Calculated properties

At the r2SCAN+rVV10 level, orthorhombic S2Br2 (disulfur dibromide) [#41] shows a net spin moment of 0.00 μB/atom. At the r2SCAN+rVV10 level, InSb2Se4Br [C2/m] shows an E_f of -0.51 eV/atom. According to r2SCAN+rVV10, rhombohedral ScBiBr6 [#146] has a density ρ of 4.67 g/cm³, a signed distance to the hull of all other phases (positive above) of 1 meV/atom and a cohesive energy Ec of 3.34 eV/atom. According to hybrid DFT (HSE06), Na2O2 [P-62m] has a high-frequency dielectric constant of 2.26, a lowest optical phonon frequency ω_opt(Γ) of 147 cm^-1 and a highest phonon frequency at Γ with the non-analytical term correction of 919 cm^-1. According to r2SCAN+rVV10, rhombohedral LaRbS2 [#166] has an E_f of -2.19 eV/atom. According to DFT (r2SCAN), hexagonal Al2LaCaSi2 [#187] has a net spin moment of 0.00 μB/atom. According to DFT (r2SCAN), Si12O23 [P1] has a m*_DOS,e of 1.05 m₀, an electron effective mass in the lightest direction of 0.84 m₀, an electron effective mass in the heaviest direction of 1.66 m₀, an energy separation to the next conduction band at the CBM of 0.54 eV, a valence-band DOS effective mass of 10.81 m₀ and a smallest principal effective mass of holes of 3.45 m₀. According to DFT (r2SCAN), cubic SnAuSb [#198] has an α_sol (flat surface) of 34 %, a negative of the ratio of the real to the imaginary part of the permittivity at 633 nm of 0.12, a reflectance (633 nm) of 66 %, a light transmittance τv of a layer of thickness 10 nm under daylight illumination of 11 %, a polarization contrast in reflectance at 633 nm of 0 points and an avg. imaginary dielectric constant from band-to-band transitions (800–2500 nm) of 50.5.